| crystal | space group | method | volume-normalized absorption cross section of a small nanosphere in water (400–700 nm) [μm²/μm³] | volume-normalized absorption cross section of a small nanosphere in water (700–1350 nm) [μm²/μm³] |
|---|---|---|---|---|
| Yb3TlN | Pm-3m | r²SCAN | 12 | 10 |